{"formula": "MgO", "case": "substitutional La impurity at the Mg site (La_Mg), [defect] = 1×10²⁰ cm⁻³, q = +1, ignoring scattering from mobile carriers", "xc": "PBEsol (partly with r2SCAN force constants) + T-matrix and Boltzmann transport", "remark": "the same calculation in r2SCAN missed its lab check on dopants that give free carriers; the defect's scattering is probably a little low", "lattice thermal conductivity at 300 K (with only the defect's force-constant change) [W/(m K)]": 38.3}
{"formula": "low-density a-InGaZnO4 (ρ = 5.24 g/cm³)", "case": "O atom (bonded to 2 In, 1 Ga and 1 Zn at 1.91 to 2.35 Å), pristine, quenched model 2", "xc": "HSE06 on r2SCAN geometries", "remark": "such values missed their lab check; a learned potential made the glass", "quadrupole coupling C_Q of ¹⁷O [MHz]": 3.82}
{"formula": "substrate-free Hf0.5Zr0.5O2 film 6 cation layers thick, cut parallel to the (100) plane of the monoclinic P21/c crystal", "case": "Hf and Zr on alternate atomic planes, top and bottom surfaces each with 1 × (2 F in place of one O) per 27 Å² cell", "xc": "r2SCAN+rVV10", "remark": "not checked against measurements", "mean bond length in cation layer 1 (counted from the face with the higher vacuum level) [Å]": 2.065, "mean bond length in cation layer 2 (counted from the face with the higher vacuum level) [Å]": 2.135, "mean bond length in cation layer 3 (counted from the face with the higher vacuum level) [Å]": 2.134, "mean bond length in cation layer 4 (counted from the face with the higher vacuum level) [Å]": 2.134, "mean bond length in cation layer 5 (counted from the face with the higher vacuum level) [Å]": 2.133, "mean bond length in cation layer 6 (counted from the face with the higher vacuum level) [Å]": 2.082}
{"formula": "H-covered Si(001)-2×1, with its top layer of Ge", "case": "reaction H* + H* → H2(g) (recombinative desorption) with one atom from each of two neighbouring top atoms that aren't dimerised (GeH-H and GeH-H), 2.36 nm² simulation cell", "xc": "transition-state theory on HSE06-D3(BJ)//r2SCAN+rVV10 with a CCSD(T) cluster correction", "remark": "r2SCAN+rVV10 missed its lab check on barriers; a lower path may exist", "log10 of the rate constant of crossing the barrier in s⁻¹ (400 °C)": -3.5, "log10 of the rate constant of crossing the barrier in s⁻¹ (600 °C)": 0.6, "log10 of the rate constant of crossing the barrier in s⁻¹ (800 °C)": 3.1, "log10 of the rate constant of crossing the barrier in s⁻¹ (1000 °C)": 4.9}
{"formula": "gas-phase reaction InH3(AsH3) → InH3 + AsH3", "xc": "PBE0-D3(BJ)", "In-As distance to the leaving ligand in the reactant [Å]": 2.897, "total Wiberg-Mayer bond order to the leaving ligand": 0.46, "relaxed force constant of the bond that breaks [N/m]": 31, "Bader charge on the leaving ligand in the reactant [e]": 0.11, "electronic dissociation energy to unrelaxed fragments [kJ/mol]": 49}
{"formula": "bare Ru(0001)", "case": "methoxo(methyl)bis(methylcyclopentadienyl)hafnium adsorbed on a full inhibitor layer of trimethoxy(propyl)silane (bound by Si(nPr)(OMe)3 → SiC6H15O3* + ½ H2; 1.9 per nm²), less one molecule per cell,, 1.57 nm² cell", "xc": "transition-state theory on rev-vdW-DF2//r2SCAN+rVV10", "remark": "not checked against measurements; with estimated vibrations", "Arrhenius activation energy of molecular desorption (250 °C) [eV]": 1.55, "log10 of the rate constant of molecular desorption in s⁻¹ (150 °C)": 2.9, "log10 of the rate constant of molecular desorption in s⁻¹ (250 °C)": 6.5, "log10 of the rate constant of molecular desorption in s⁻¹ (350 °C)": 8.8}
{"formula": "single W atom adsorbed at the B step edge (triangular microfacet) of Rh(111)", "xc": "RPBE", "remark": "the same calculation in r2SCAN+rVV10 missed its lab check on barriers; the adatom is metastable, as it's lower once it enters or rearranges the surface", "hopping barrier on the upper terrace [eV]": 0.413, "hopping barrier along the step's foot [eV]": 0.431, "barrier for descending the step by a hop, from its upper edge [eV]": 0.910, "Ehrlich-Schwoebel barrier by a hop (descent saddle less terrace saddle) [eV]": 0.890, "barrier for descending the step by exchange, from its upper edge [eV]": 0.081, "Ehrlich-Schwoebel barrier by exchange (descent saddle less terrace saddle) [eV]": 0.061}
{"formula": "bare TiN(100) surface", "case": "reaction [C2H3O2]* + Ru(C6H6)(chd) → [C2H3O2]Ru(C6H6)* + chd (Ru(C6H6)(chd) = (benzene)(1,3-cyclohexadiene)ruthenium) at a full inhibitor layer of acetic acid (bound by AcOH → C2H3O2* + ½ H2; 5.6 per nm²), 1.78 nm² surface unit cell, gas-phase pressure of 10 Pa", "xc": "transition-state theory on r2SCAN+rVV10", "remark": "not checked against measurements; a higher saddle may lie on the way; a spectator ligand has slipped on or left its metal; from a constrained structure, not a true saddle; the constraint may raise the top; with estimated vibrations", "log10 of the reverse rate constant in s⁻¹ (250 °C)": 3.0}
{"formula": "P21/c monoclinic phase of HfO2 with Eu dopants at 12.5% of cation sites and charge-neutralizing O vacancies at 3.12% of sites", "case": "zero external stress, random alloy modelled by one Hf28Eu4O62 SQS", "xc": "LDA", "mean static permittivity (at fixed strain)": 17.5, "lowest principal static permittivity (at fixed strain)": 15.0, "middle principal static permittivity (at fixed strain)": 18.0, "highest principal static permittivity (at fixed strain)": 19.5}
{"formula": "hexagonal BaAg2", "sg": "P6/mmm, no. 191", "xc": "RPBE", "lattice constant a [Å]": 5.001, "lattice constant c [Å]": 4.485}
{"formula": "In-Ga-Zn oxide (amorphous, 1:3:6 metal atomic ratio)", "case": "In atom (bonded to 6 O; 3.78 Å from the defect) at an O vacancy holding one H (charge -1; as H on metal; the missing O was bonded to 1 In, 1 Ga and 2 Zn; nearest metals Ga at 1.9 Å, Zn at 2.0 Å, Zn at 2.3 Å, In at 2.9 Å and Zn at 3.5 Å)", "xc": "HSE06 on r2SCAN geometries", "remark": "such values missed their lab check, which had only other elements; a learned potential made the glass; it may ionize in a larger cell; metals trap two of the electrons, and in HSE06 such forms are almost never as stable as charge +1; the sign means little, as η is near 1", "quadrupole coupling C_Q of ¹¹⁵In [MHz]": 205}
{"formula": "clean α-Al2O3(0001)", "case": "surface Al atom (bonded to 5 O; 0.7 Å below the adsorbate-free surface's top heavy atom) beside reacted InMe3 (split into CH3In (on O) and 2 × CH3 (on Al)), coverage = 0.73/nm2", "xc": "PBEsol ΔSCF on r2SCAN+rVV10 geometries", "remark": "its lab check passed, but had no case like this; other products may be lower", "core-level Al 2p3/2 binding-energy shift (relative to the substrate's own line) [eV]": -0.13}
{"formula": "gaseous Ga(GeH3)Cl2⁺", "case": "doublet, cation of: dichloro(germyl)gallium", "xc": "ωB97X-D3(BJ)", "Ga-Ge distance [Å]": 2.710, "Ga-Cl distance (center to ligand) [Å]": 2.069, "Cl-Ga-Cl angle [degrees]": 144, "smallest Cl-Ga-Ge angle [degrees]": 107, "largest Cl-Ga-Ge angle [degrees]": 109}
{"formula": "a-C:H network whose H atomic fraction is 36% (represented by C96H54)", "case": "one NH3 molecule, at the minimum-energy site of one simulation cell, centre 2.31 Å from the closest atom of the guest-free glass, closest contact H···H = 2.04 Å", "xc": "PBE0-D3(BJ) on r2SCAN+rVV10 geometries", "remark": "not checked against measurements; the glass is a bond-switching model; for the intact gas, which may also react with the glass", "solution energy (from the free gas, negative if bound) [eV]": -0.33}
{"formula": "In-Ga-Zn oxide (amorphous, 2:1:2 metal atomic ratio)", "case": "In atom (neighbours O at 2.02, 2.03, 2.14 and 2.22 Å; nearest metal Zn at 2.97 Å; 2.06 Å from the defect) at an O vacancy (charge +1; the missing O was bonded to 1 In, 1 Ga and 1 Zn; nearest metals Ga at 1.7 Å, Zn at 1.9 Å, In at 2.1 Å, Zn at 3.3 Å and In at 3.4 Å)", "xc": "LAK on r2SCAN geometries", "remark": "a learned potential made the glass; this form is never the stable one in HSE06", "net s spin on the atom (in its PAW sphere) [electrons]": 0.016, "net p spin on the atom (in its PAW sphere) [electrons]": 0.024, "net d spin on the atom (in its PAW sphere) [electrons]": 0.010}
{"formula": "otherwise hydrogen-terminated Si(001) 2x1 surface", "case": "reaction AsH3(g) → AsH2* + H* (dissociative adsorption) at the two atoms of one dimer (bare Si and bare Si), 2.36 nm² simulation cell", "xc": "transition-state theory on r2SCAN+rVV10", "remark": "this method missed its lab check on barriers", "log10 of the rate of crossing the barrier in s⁻¹ (from the gas at 1 Torr, per free site, 400 °C)": 4.6, "log10 of the rate of crossing the barrier in s⁻¹ (from the gas at 1 Torr, per free site, 600 °C)": 4.2, "log10 of the rate of crossing the barrier in s⁻¹ (from the gas at 1 Torr, per free site, 800 °C)": 3.9, "log10 of the rate of crossing the barrier in s⁻¹ (from the gas at 1 Torr, per free site, 1000 °C)": 3.8, "log10 of the rate constant of crossing the barrier in s⁻¹ (from the adsorbed state, 400 °C)": 9.6, "log10 of the rate constant of crossing the barrier in s⁻¹ (from the adsorbed state, 600 °C)": 10.3}
{"formula": "gaseous GaMe2(SMe)", "case": "name: (methanethiolato)dimethylgallium", "xc": "ωB97M-V//ωB97X-D3(BJ)", "remark": "not checked against measurements", "vertical ionization energy [eV]": 8.83, "adiabatic ionization energy [eV]": 8.36, "adiabatic electron affinity [eV]": 0.11, "anion vertical detachment energy [eV]": 1.06}
{"formula": "amorphous Si3N4", "case": "reaction Si-N + H2 → Si-H + H-N of one molecule with one Si-N bond, at one 1.75 Å bond picked as typical, with the attacked Si bonded to 4 N, and the leaving N to 3 Si at angles of 113° and 123° to the bond", "xc": "PBE0-D3(BJ) on r2SCAN+rVV10 geometries", "remark": "not checked against measurements; a learned potential made the glass", "energy of the molecule beside the bond before it reacts (relative to the free gas and the empty glass) [eV]": 0.79}
{"formula": "third TS of NH2O⁻-induced Si–N bond scission in aqueous Si(NH2)2(OH)-NHSiH3 (a molecular model of silicon nitride)", "case": "3 further explicit waters, etchant at 1 mol/L, associative path; at this point: Si-N breaks", "xc": "ωB97M-V/SMD//B3LYP-D4", "Si-N Wiberg bond order (bond to the leaving group)": 0.20, "intrinsic atomic orbital charge on the central Si [e]": 1.77, "intrinsic atomic orbital charge on the leaving N [e]": -0.99}
{"formula": "orthorhombic Si2N2O", "sg": "Cmc2_1, no. 36", "case": "O-on-N antisite defect (O_N), charge -2, spin 1/2, about C1 symmetry, nucleus: O with 2 Si at 1.60 to 1.66 Å, 1.66 Å from the atom with the most spin", "xc": "DD-PBE0 on HSE06 geometries", "remark": "this charge is never the stable one", "isotropic ¹⁷O hyperfine coupling a [MHz]": -28.8, "axial ¹⁷O hyperfine coupling b (A∥ = a + 2b) [MHz]": -4.19, "quadrupole coupling eQVzz/h of ¹⁷O [MHz]": -4.99, "net spin on the atom (in its Voronoi cell) [electrons]": 0.033}
{"formula": "N_i in an a-Al2O3 stack between TaN(001) electrodes with 4.8 O/nm² in excess", "case": "interface 1, outermost electrode plane, sheet density 8.0×10¹³ cm⁻²", "xc": "PBEsol", "remark": "one site in one model; another form of the defect shifts it differently; only its sign was checked against measurements", "shift of the electron barrier (positive if the effective work function rises) [eV]": 0.16}
{"formula": "one Ti atom adsorbed on 4% biaxially tensile-strained free-standing pristine graphene", "xc": "r2SCAN+rVV10", "remark": "not checked against measurements", "barrier to pass through the sheet from where it lands [eV]": 5.58}
{"formula": "amorphous In-Ga-O with In:Ga = 1:2", "case": "O atom (neighbours Ga at 1.83 Å (which has 4 O), In at 2.09 Å (4 O), Ga at 2.11 Å (5 O); 2.02 Å from the defect) at an O vacancy (charge +1; the missing O was bonded to 1 In and 2 Ga; nearest metals In at 1.9 Å, Ga at 1.9 Å, Ga at 2.3 Å, Ga at 3.1 Å and Ga at 3.7 Å)", "xc": "LAK on r2SCAN geometries", "remark": "a learned potential made the glass; this form is never the stable one in HSE06", "net s spin on the atom (in its PAW sphere) [electrons]": 0.007, "net p spin on the atom (in its PAW sphere) [electrons]": 0.063}
{"formula": "Pbcn-phase HfO2 with Gd and Nb substituting 3.12% and 3.12% of the cations, respectively", "case": "zero external stress, random alloy modelled by one Hf30GdNbO64 SQS", "xc": "PBEsol", "remark": "not checked against measurements", "energy relative to the polar Pca21 phase [meV per formula unit]": 60.3}
{"formula": "two-atom system of uncharged H and Cs in free space", "case": "lowest electronic state found, relative to the separated-atom limit", "xc": "scalar-relativistic r2SCAN", "remark": "not checked against measurements", "interaction energy (0.05 Å apart) [eV]": 10209.8, "interaction energy (0.07 Å apart) [eV]": 6372.0, "interaction energy (0.1 Å apart) [eV]": 3699.5, "interaction energy (0.125 Å apart) [eV]": 2567.8, "interaction energy (0.15 Å apart) [eV]": 1885.9, "interaction energy (0.2 Å apart) [eV]": 1135.0}
{"formula": "polar orthorhombic (Pca21) HfO2", "case": "(101) film at 0% biaxial strain, uniform polarization reversal with the polar and spacer layers swapping roles", "xc": "HSE06 on r2SCAN+rVV10 geometries", "remark": "not checked against measurements; may be too low, as this method's own top may lie elsewhere", "switching barrier [meV per formula unit]": 38.6}
{"formula": "amorphous In-Ga-Zn oxide (In:Ga:Zn = 1:4:1)", "case": "Ga atom (neighbours O at 1.89, 1.89, 1.92, 2.01 and 2.02 Å; H at 2.14 Å; nearest metal Ga at 2.91 Å; 2.14 Å from the defect) at interstitial H (charge 0; as H on metal; nearest metals Zn at 2.0 Å, Ga at 2.1 Å, Ga at 2.6 Å, Ga at 2.9 Å and Ga at 3.2 Å)", "xc": "LAK on r2SCAN geometries", "remark": "a learned potential made the glass; the isotropic part lacks core polarization; this form is never the stable one in HSE06", "isotropic ⁶⁹Ga hyperfine coupling [MHz]": -95.0, "principal ⁶⁹Ga hyperfine value (smallest in size) [MHz]": -89.0, "principal ⁶⁹Ga hyperfine value (middle in size) [MHz]": -98.0, "principal ⁶⁹Ga hyperfine value (largest in size) [MHz]": -99.0}
{"formula": "a-SiO2 with a surface OH coverage of 4.1 per nm²", "case": "inhibitor layer of tris(dimethylamino)(methyl)silane (bound by SiMe(NMe2)3 + H* → SiC5H15N2* + C2H7N), supercell area 1.45 nm², surface density 0.7 molecules per nm²", "xc": "r2SCAN+rVV10", "remark": "one patch of a glass that a learned potential made; the slab has a lower form", "highest occupied level of the slab (relative to vacuum) [eV]": -5.49, "lowest unoccupied level of the slab (relative to vacuum) [eV]": -1.46}
{"formula": "orthorhombic CoP", "xc": "rev-vdW-DF2", "shortest Co-Co distance [Å]": 2.598, "shortest Co-P distance [Å]": 2.192, "shortest P-P distance [Å]": 2.706}
{"formula": "gas-phase dissociative ionization e⁻ + SiMe(OMe)2 → SiMe(OMe)⁺ + OCH3 + 2 e⁻", "xc": "ωB97M-V//ωB97X-D3(BJ)", "remark": "not checked against measurements", "thermochemical threshold energy at 0 K [eV]": 11.06}
{"formula": "gaseous CuO", "xc": "PBE0-D3(BJ)", "dipole moment [D]": 4.55, "HOMO energy [eV]": -6.85, "calculated HOMO-LUMO gap [eV]": 3.91, "zero-point energy [kJ/mol]": 3.8, "standard entropy at 298 K [J/(mol K)]": 235}
{"formula": "1T-ZrS2 (monolayer, free-standing), defect: S adatom", "xc": "dielectric-dependent range-separated hybrid r2SCAN", "remark": "such values missed their lab check", "transition level above valence band (+2/0) [eV]": 0.66, "transition level below conduction band (+2/0) [eV]": 2.19, "transition level relative to the vacuum level (+2/0) [eV]": -6.84, "transition level above valence band (0/-2) [eV]": 2.30, "transition level below conduction band (0/-2) [eV]": 0.56, "transition level relative to the vacuum level (0/-2) [eV]": -5.21}